Calculated properties

## 4H-silicon carbide [P6$_{3}$mc, no. 186], interstitial fluorine next to antisite carbon on the silicon sublattice, on the hexagonal site of Si, net spin 0 μB at charge +1 and 1 μB at charge 0
DD-r2SCAN results
remark: one charge is never the lowest (negative U); such barriers missed their lab check, and real ones can be far lower
Marcus-theory energy barrier to electron capture, initial charge +1: 0.35 eV
classical hole-capture energy barrier from the crossing of the configuration-coordinate curves, initial charge 0: 0.87 eV
Marcus-theory energy barrier to hole capture, initial charge 0: 0.64 eV

## diamond cubic silicon [Fd-3m, no. 227], substitutional germanium impurity next to a substitutional gold impurity, net spin 3 μB at charge 0 and 2 μB at charge -1, in a metastable form at charge -1
HISS results
remark: the spin is unsure; the pair isn't bound at some charges; such barriers missed their lab check, and real ones can be far lower
Marcus-theory energy barrier to electron capture, initial charge 0: 0.14 eV
Marcus-theory energy barrier to hole capture, initial charge -1: 0.89 eV

## cubic boron nitride, cobalt replacing boron, net spin 2 μB at charge 0 and 3 μB at charge -1
HSE results
remark: such barriers missed their lab check, and real ones can be far lower
Marcus-theory energy barrier to hole capture, initial charge -1: 1.21 eV

## zinc-blende indium phosphide, rhodium replacing indium, net spin 1 μB at charge +1 and 2 μB at charge 0
DD-r2SCAN results
remark: the spin is unsure; such barriers missed their lab check, and real ones can be far lower
Marcus-theory energy barrier to electron capture, initial charge +1: 0.83 eV
Marcus-theory energy barrier to hole capture, initial charge 0: 0.22 eV

## 2H-MoS2 [P63/mmc], N on S's site, net spin 1 μB at charge 0 and 0 μB at charge -1
r²SCAN results
remark: depends on the cell's size; such barriers missed their lab check, and real ones can be far lower
Marcus-theory energy barrier to hole capture, initial charge -1: 0.19 eV

## ZnTe [F-43m], Sb on Zn's site, net spin 0 μB at charge +1 and 1 μB at charge 0
r²SCAN results
remark: other motions may carry the capture; one vibration describes it poorly; such barriers missed their lab check, and real ones can be far lower
Marcus-theory energy barrier to hole capture, initial charge 0: 0.07 eV

## alpha-quartz silica [P3$_{2}$21, no. 154], fluorine replacing oxygen next to carbon replacing oxygen, net spin 1 μB at charge +2 and 0 μB at charge +1, in a metastable form at charge +1
HSE results
remark: one charge is never the lowest (negative U); the pair isn't bound at some charges; one vibration describes it poorly; such barriers missed their lab check, and real ones can be far lower
Marcus-theory energy barrier to electron capture, initial charge +2: 0.82 eV
classical hole-capture energy barrier from the crossing of the configuration-coordinate curves, initial charge +1: 0.11 eV
Marcus-theory energy barrier to hole capture, initial charge +1: 0.02 eV

## zinc-blende GaP [F-43m], vacancy of Ga, net spin 2 μB at charge -1 and 1 μB at charge -2
HISS results
remark: the carrier changes its orbital on the way; such barriers missed their lab check, and real ones can be far lower
Marcus-theory energy barrier to electron capture, initial charge -1: 1.00 eV
Marcus-theory energy barrier to hole capture, initial charge -2: 0.44 eV

## hexagonal lanthana, chromium replacing lanthanum, net spin 5 μB at charge -2 and 4 μB at charge -3
r²SCAN results
remark: one charge is never the lowest (negative U); the spin is unsure; it has rearranged away from the named sites; one vibration describes it poorly; the host also self-traps holes; from an extrapolated curve; such barriers missed their lab check, and real ones can be far lower
Marcus-theory energy barrier to hole capture, initial charge -3: 2.48 eV

## calcium fluoride [Fm-3m, no. 225], oxygen replacing fluorine, net spin 1 μB at charge +2 and 0 μB at charge +1
HSE results
remark: from an extrapolated curve; such barriers missed their lab check, and real ones can be far lower
Marcus-theory energy barrier to hole capture, initial charge +1: 0.21 eV

## zinc-blende gallium arsenide, vacancy on the gallium sublattice next to beryllium replacing gallium, net spin 0 μB at charge 0 and 1 μB at charge -1, in a metastable form at charge -1
HISS results
remark: the same atoms are lower as another defect; the spin is unsure; may be a broken-symmetry spin state; other motions may carry the capture; such barriers missed their lab check, and real ones can be far lower
Marcus-theory energy barrier to electron capture, initial charge 0: 0.77 eV

## Cu2O [Pn-3m], Mg on Cu's site, net spin 1 μB at charge 0 and 0 μB at charge -1, in a metastable form at charge 0
HISS results
remark: such barriers missed their lab check, and real ones can be far lower
Marcus-theory energy barrier to electron capture, initial charge 0: 0.19 eV

## rutile tin dioxide, mercury replacing tin, net spin 2 μB at charge 0 and 1 μB at charge -1
HSE results
remark: such barriers missed their lab check, and real ones can be far lower
Marcus-theory energy barrier to electron capture, initial charge 0: 0.09 eV
classical hole-capture energy barrier from the crossing of the configuration-coordinate curves, initial charge -1: 0.27 eV
Marcus-theory energy barrier to hole capture, initial charge -1: 0.21 eV

## alpha-quartz germania [P3$_{1}$21, no. 152], vacancy on the germanium sublattice, net spin 0 μB at charge -2 and 1 μB at charge -3, in a metastable form at charge -2
r²SCAN results
remark: a lower electronic state was found; one charge is never the lowest (negative U); an unsure charge correction; one vibration describes it poorly; from an extrapolated curve; such barriers missed their lab check, and real ones can be far lower
Marcus-theory energy barrier to electron capture, initial charge -2: 0.55 eV

## β-gallium(III) oxide, potassium replacing gallium, on the Ga site with 6 O neighbours at a mean 2.00 Å, net spin 1 μB at charge +1 and 0 μB at charge 0
HSE results
remark: the same atoms are lower as another defect; the carrier changes its orbital on the way; the host also self-traps holes; such barriers missed their lab check, and real ones can be far lower
Marcus-theory energy barrier to hole capture, initial charge 0: 0.00 eV

## wurtzite gallium nitride, zinc replacing gallium next to beryllium replacing gallium, net spin 1 μB at charge -1 and 0 μB at charge -2
r²SCAN results
remark: the pair isn't bound at some charges; from an extrapolated curve; such barriers missed their lab check, and real ones can be far lower
Marcus-theory energy barrier to electron capture, initial charge -1: 1.72 eV
classical hole-capture energy barrier from the crossing of the configuration-coordinate curves, initial charge -2: 0.22 eV
Marcus-theory energy barrier to hole capture, initial charge -2: 0.14 eV